According to GGA-PBEsol, Na6Cl5I (Cmmm) ((001) in-plane biaxial strain of +1%) has a longest distance from I to its first shell of neighbours of 3.088 Å and a strain normal to the (001) plane of -0.407 %.

At the GGA-PBEsol level, CaI2 (Pnnm) (+1.6% uniaxial strain along [010]) shows a longest distance from I to its first shell of neighbours of 3.137 Å and a mean transverse strain of -0.646 %.

According to r²SCAN+D3(BJ), CrI2 (chromous iodide) (P21) ((010) in-plane biaxial strain of +3%) has a longest distance from I to its first shell of neighbours of 2.773 Å and a strain normal to the (010) plane of -1.852 %.

According to GGA-PBEsol, InTl2I3 (Cmmm) (at 4.5 gigapascals) has a longest distance from I to its first shell of neighbours of 3.423 Å and a change in volume of -12.81 %.